Relaxed structures from a DFT study of a recoiling P atom in InP (F-43m); bonded to 4 In, 144-atom cell at 0 K, 68° from pointing at a bonded neighbour, on a line that passes 2.2 Å from the In atom 4.4 Å ahead

They can include metastable forms, forms that only their symmetry keeps from distorting, and reference structures, such as a clean host or a free molecule. Many lattices were held, and may come from another functional. Learned potentials proposed many of the starting structures, and made any amorphous part.

A supercell after a recoil (72 In and 72 P atoms), relaxed in r2SCAN:
144
Lattice="11.8041 -8.8531 -8.8531 11.8041 -8.8531 8.8531 -11.8041 -8.8531 8.8531" pbc="T T T"
P 10.358 -10.294 -7.373
In 8.88 -8.843 -5.874
P 13.248 -10.33 -4.454
P 10.358 -13.274 -4.405
P 7.421 -10.304 -4.374
In 14.86 -11.722 -3.039
In 11.806 -8.857 -2.971
In 17.74 -14.765 -2.939
In 5.926 -14.729 -2.907
In 11.857 -14.718 -2.922
In 8.885 -11.808 -2.918
In 5.928 -8.827 -2.932
P 16.239 -16.222 -1.463
P 13.383 -13.218 -1.522
P 4.458 -10.317 -1.46
P 10.365 -10.319 -1.459
P 7.418 -7.366 -1.47
P 4.454 -16.213 -1.434
P 10.36 -16.186 -1.431
P 7.409 -13.272 -1.425
P 4.461 -4.409 -1.449
In 17.73 -17.672 0.013
In 2.983 -14.728 0.04
In 14.794 -14.705 0.004
In 5.929 -11.787 0.031
In 11.902 -11.777 -0.033
In 2.958 -8.842 -0.021
In 8.887 -8.839 0.003
In 0.005 -5.887 -0.005
In 5.93 -5.913 -0.001
In 0.118 -17.702 0.075
In 5.915 -17.689 0.062
In 11.78 -17.668 0.089
In 8.888 -14.737 0.066
In 2.998 -2.946 0.054
P 16.319 -13.222 1.427
P 13.45 -10.257 1.361
P -1.535 -7.364 1.406
P 4.45 -7.403 1.448
P 16.259 -19.13 1.519
P 13.308 -16.182 1.501
P 19.212 -16.231 1.51
P -1.442 -13.279 1.497
P 4.449 -13.255 1.528
P 10.4 -13.227 1.478
P 1.465 -10.29 1.46
P 7.409 -10.298 1.485
P 1.488 -4.438 1.481
P 4.49 -19.199 1.552
P 10.284 -19.146 1.577
P 1.598 -16.224 1.579
P 7.393 -16.22 1.556
In 17.737 -14.712 2.943
In 14.834 -11.778 2.913
In 2.956 -11.733 2.945
In 8.927 -11.739 2.938
In -0.045 -8.825 2.92
In 2.953 -5.967 2.923
In -0.005 -2.955 2.932
In 11.823 -20.635 2.98
In 17.73 -20.59 3.006
In 14.774 -17.657 2.986
In 0.042 -14.739 2.966
In 5.969 -14.686 3.013
In 11.813 -14.736 2.981
In -2.885 -11.795 3.006
In 5.931 -8.828 2.964
In -2.922 -5.886 2.97
In 8.734 -17.754 3.12
In 3.069 -17.729 3.092
P -1.451 -16.198 4.438
P 16.27 -16.19 4.445
P -4.398 -13.258 4.449
P 1.439 -13.162 4.413
P 7.418 -13.164 4.433
P 13.324 -13.238 4.409
P 4.424 -10.276 4.439
P 10.426 -10.29 4.409
P 1.445 -7.383 4.416
P 7.43 -7.38 4.441
P 4.422 -4.539 4.377
P 16.268 -22.088 4.471
P 13.295 -19.15 4.451
P 10.305 -16.221 4.455
P -1.463 -10.274 4.469
P -4.401 -7.337 4.466
P 7.269 -19.324 4.589
P 4.507 -16.104 4.634
In 11.868 -23.624 5.93
In 8.886 -20.77 5.9
In 14.769 -20.625 5.931
In 11.795 -17.693 5.927
In -2.924 -14.728 5.918
In 8.84 -14.693 5.873
In 14.783 -14.716 5.908
In 2.912 -14.561 5.906
In -5.861 -11.785 5.936
In 11.851 -11.788 5.913
In 0.005 -11.723 5.948
In 5.911 -11.722 5.92
In 2.929 -8.82 5.923
In 8.941 -8.827 5.909
In -2.93 -8.804 5.952
In 5.381 -19.245 6.473
P 5.218 -16.783 6.636
P 1.44 -16.124 7.308
P 7.22 -16.105 7.345
P 10.443 -25.117 7.424
P 7.471 -22.244 7.429
P 13.306 -22.113 7.408
P 10.3 -19.19 7.36
P 13.292 -16.203 7.367
P 10.332 -13.258 7.376
P -1.465 -13.228 7.393
P 4.436 -13.172 7.418
P -4.408 -10.29 7.418
P 1.464 -10.27 7.445
P 7.417 -10.273 7.376
P 13.337 -10.335 7.413
In 6.034 -20.582 8.804
In 8.758 -17.727 8.79
In 8.888 -11.742 8.848
In 8.936 -23.674 8.887
In 11.793 -20.636 8.856
In 2.986 -17.33 8.87
In -0.008 -14.696 8.878
In 5.947 -14.563 8.939
In -2.933 -11.77 8.891
In 2.962 -11.725 8.902
P -1.42 -16.237 10.33
P -4.37 -13.322 10.312
P 1.505 -13.249 10.35
P 7.446 -19.18 10.41
P 4.546 -16.122 10.414
P 7.451 -13.167 10.404
In 0.116 -17.695 11.761
In -2.899 -14.773 11.813
In -5.849 -11.917 11.824
In 5.964 -17.708 11.861
In 2.978 -14.694 11.863
P 4.463 -19.174 13.305
P 1.542 -16.232 13.296
P -1.398 -13.325 13.284
In 3 -17.704 14.789

A supercell after a recoil (72 In and 72 P atoms), relaxed in r2SCAN:
144
Lattice="11.8041 -8.8531 -8.8531 11.8041 -8.8531 8.8531 -11.8041 -8.8531 8.8531" pbc="T T T"
P 10.328 -10.285 -7.377
In 8.89 -8.81 -5.871
P 13.26 -10.302 -4.489
P 10.357 -13.25 -4.42
P 7.409 -10.323 -4.432
In 14.93 -11.639 -3.086
In 5.943 -14.702 -2.897
In 17.736 -14.669 -2.911
In 11.908 -14.649 -2.932
In 8.895 -11.769 -2.932
In 5.934 -8.857 -2.939
P 16.27 -16.187 -1.46
P 10.413 -16.14 -1.451
P 13.442 -13.116 -1.518
P 10.377 -10.305 -1.456
P 7.417 -7.384 -1.47
P 4.458 -4.392 -1.451
P 4.494 -16.215 -1.442
P 7.423 -13.23 -1.434
P 4.467 -10.327 -1.446
In 5.96 -17.711 0.03
In 11.82 -17.656 0.042
In 17.721 -17.664 0.03
In 3.02 -14.739 0.028
In 8.897 -14.716 0.032
In 14.812 -14.674 -0.005
In 0.089 -11.843 0.048
In 11.876 -11.769 0.011
In 2.98 -8.868 0.024
In 8.892 -8.845 0.025
In 0.061 -5.889 0.019
In 5.933 -5.906 -0.011
In 2.979 -2.907 0.02
In 5.94 -11.785 0.058
P 4.466 -19.166 1.501
P 16.257 -19.159 1.497
P 10.344 -19.147 1.514
P 1.472 -16.172 1.463
P 7.422 -16.209 1.494
P 13.351 -16.185 1.46
P 19.197 -16.191 1.511
P 4.486 -13.284 1.539
P -1.476 -13.246 1.5
P 10.383 -13.239 1.491
P 16.249 -13.239 1.537
P 1.517 -10.332 1.527
P 7.414 -10.299 1.525
P 13.319 -10.337 1.545
P 4.461 -7.382 1.468
P -1.426 -7.346 1.511
P 1.512 -4.406 1.486
In 2.933 -17.662 2.913
In 11.884 -14.719 2.93
In 2.976 -5.921 2.933
In -0.005 -2.933 2.922
In 11.801 -20.644 2.982
In 8.84 -17.687 3.01
In 14.788 -17.671 2.971
In 5.958 -14.787 3.021
In 0.001 -14.728 2.975
In 17.728 -14.722 2.991
In -2.94 -11.779 2.99
In 2.994 -11.813 3.003
In 8.894 -11.783 2.986
In 14.76 -11.82 3.032
In 0.04 -8.852 3.005
In 5.932 -8.812 2.992
In -2.931 -5.885 2.978
P 7.324 -19.183 4.442
P 13.313 -19.168 4.432
P 10.411 -16.196 4.389
P 4.46 -4.462 4.364
P 10.315 -22.093 4.481
P 16.271 -22.11 4.454
P 4.449 -16.262 4.465
P -1.417 -16.224 4.478
P 16.258 -16.212 4.464
P -4.388 -13.265 4.473
P 1.504 -13.294 4.465
P 7.422 -13.266 4.486
P 13.292 -13.276 4.503
P -1.447 -10.317 4.469
P 4.454 -10.302 4.457
P 10.352 -10.291 4.467
P 1.509 -7.352 4.452
P -4.358 -7.324 4.514
P 7.401 -7.321 4.464
In 5.174 -18.472 5.764
In 8.781 -20.632 5.95
In 14.794 -20.629 5.918
In 11.832 -17.695 5.905
In 2.947 -14.82 5.94
In -2.898 -14.744 5.938
In 9.076 -14.585 5.913
In -5.857 -11.767 5.934
In 0.038 -11.807 5.931
In 5.925 -11.773 5.934
In 11.87 -11.718 5.934
In 2.985 -8.822 5.939
In 8.872 -8.802 5.928
In 11.792 -23.572 5.952
In 0.095 -17.693 5.95
In 14.788 -14.746 5.952
In -2.867 -8.806 5.963
P 8.156 -16.827 6.684
P 6.221 -16.643 7.32
P 10.259 -24.978 7.431
P 13.347 -22.137 7.392
P 10.428 -19.259 7.389
P 13.308 -16.241 7.405
P -1.362 -13.336 7.42
P 4.349 -13.196 7.367
P -4.343 -10.32 7.409
P 1.469 -10.277 7.399
P 7.387 -10.284 7.396
P 13.314 -10.246 7.418
P 7.176 -21.897 7.494
P 1.717 -16.436 7.496
P 10.436 -13.167 7.46
In 11.775 -26.484 8.853
In 8.735 -23.456 8.873
In 5.538 -20.259 8.932
In 0.157 -14.863 8.864
In 5.674 -14.655 8.943
In -2.854 -11.821 8.863
In 8.848 -11.751 8.869
In 2.918 -11.734 8.892
In 3.342 -18.064 8.966
In 9.044 -17.854 8.991
P -1.425 -16.226 10.346
P -4.359 -13.306 10.29
P 7.394 -13.314 10.287
P 7.378 -19.136 10.385
P 1.491 -13.267 10.363
P 4.4 -16.229 10.466
In 0.037 -17.689 11.831
In -2.902 -14.742 11.82
In -5.83 -11.856 11.762
In 5.934 -11.807 11.798
In 5.976 -17.625 11.901
In 2.927 -14.722 11.89
P 4.467 -19.154 13.31
P 1.465 -16.208 13.349
In 3.004 -17.663 14.782
